Simulation summary

Co<sub>3</sub>In<sub>3</sub>Pd<sub>2</sub> [#189]
functional: PET-OMat-S (machine-learned potential)
remark: without LO-TO splitting
maximum zone-center phonon frequency (no LO-TO splitting): 276 1/cm

A15 IrMo<sub>3</sub>, pressure: 2.5 GPa
functional: MACE-MPA-0 (machine-learned potential)
remark: without LO-TO splitting
maximum zone-center phonon frequency (no LO-TO splitting): 171 1/cm

YRhC2 [Amm2], +2% uniaxial strain along [010], other dimensions held
functional: DFT-r2SCAN
remark: without LO-TO splitting
maximum zone-center phonon frequency (no LO-TO splitting): 1411 1/cm

BrI [#63]
functional: rVV10
remark: doubtful: it relaxed to a cell whose proportions differ from the given one's by over 8%; without LO-TO splitting
maximum zone-center phonon frequency (no LO-TO splitting): 172 1/cm

ordered Ga<sub>2</sub>Si<sub>0.5</sub>Ge<sub>1.5</sub>O<sub>7</sub> [#166]
functional: DFT-PBEsol
remark: without LO-TO splitting
maximum zone-center phonon frequency (no LO-TO splitting): 955 1/cm

InLa<sub>2</sub>Te [#63]
functional: DFT-r2SCAN
remark: without LO-TO splitting
maximum zone-center phonon frequency (no LO-TO splitting): 143 1/cm

CaTiF6 [Fm-3m]
functional: HSEsol
remark: without LO-TO splitting
maximum zone-center phonon frequency (no LO-TO splitting): 672 1/cm

Cu3Au-type HfPt<sub>3</sub>
functional: DFT-PBEsol
remark: without LO-TO splitting
maximum zone-center phonon frequency (no LO-TO splitting): 169 1/cm

Sc2Co2Al [Immm]
functional: DFT-r2SCAN
remark: without LO-TO splitting
maximum zone-center phonon frequency (no LO-TO splitting): 356 1/cm

AsB<sub>6</sub>P<sub>2</sub>Sb<sub>3</sub> [#156]
functional: DFT-PBEsol
remark: without LO-TO splitting
maximum zone-center phonon frequency (no LO-TO splitting): 747 1/cm

AlAsRu [#129]
functional: MACE-MPA-0 (machine-learned potential)
remark: without LO-TO splitting
maximum zone-center phonon frequency (no LO-TO splitting): 309 1/cm

CuGa<sub>3</sub>Mg<sub>2</sub> [#25]
functional: DFT-PBEsol
remark: without LO-TO splitting
maximum zone-center phonon frequency (no LO-TO splitting): 249 1/cm